First-principles data

We ran DD-PBE0 on HSE06 geometries on Lu(Hf)–Cu(i) in baddeleyite-type HfO2 (charge -1, spin 1/2, about C1 symmetry, nucleus: Hf with 7 O at 2.03 to 2.28 Å, 4.31 Å from the atom with the most spin) (remark: this charge is never the stable one) and found that its spin density integrated over the atom's Voronoi cell is 0.018 electrons.
We ran HSE06 on F(O)–La(Hf) in ordered Hf0.5Zr0.5O2 (space group Pc, #7) (polar orthorhombic phase, Hf and Zr in alternate (001) planes, charge -1, spin 1/2, on the O site with 1 Hf and 2 Zr at a mean 2.11 Å, about C1 symmetry, nucleus: Hf with 7 O at 2.05 to 2.25 Å, 3.21 Å from the atom with the most spin) and found that its spin density integrated over the atom's Voronoi cell is 0.100 electrons, its p-orbital spin population in the atom's PAW sphere is 0.002 electrons and its d-orbital spin population in the atom's PAW sphere is 0.076 electrons.
When Cd(Si) in 4H-SiC (4H polytype, charge +1, spin 3/2, on the hexagonal site of Si, about C3v symmetry, nucleus: Cd with 4 C at 2.17 to 2.18 Å, part of the defect, 2.17 Å from the atom with the most spin) is calculated with r2SCAN on HSE06 geometries, the spin density integrated over the atom's Voronoi cell is 0.215 electrons.
When Sb(Si)–Se(Si) in Si (charge 0, spin 1/2, about C3v symmetry, nucleus: Si with 4 Si at 2.36 Å, 4.46 Å from the atom with the most spin, mean of 3 alike) is calculated with HSE06 (remark: probably depends on the cell's size), the spin density integrated over the atom's Voronoi cell is 0.002 electrons and the atomic s spin population ρs (PAW sphere) is 0.002 electrons.
When Y(Al)–Zr(Al) in alpha-Al2O3 (space group R-3c, #167) (charge 0, spin 1/2, about C3 symmetry, nucleus: Zr with 6 O at 2.05 to 2.16 Å, part of the defect and with the most spin) is calculated with r2SCAN on HSE06 geometries, the spin density integrated over the atom's Voronoi cell is 0.583 electrons.
We ran DD-PBE0 on HSE06 geometries on Co(Zr) in monoclinic ZrO2 (space group P2_1/c, #14) (charge 0, spin 5/2, about C1 symmetry, nucleus: Co with 6 O at 1.84 to 2.15 Å, part of the defect and with the most spin) and found that its spin density integrated over the atom's Voronoi cell is 3.165 electrons.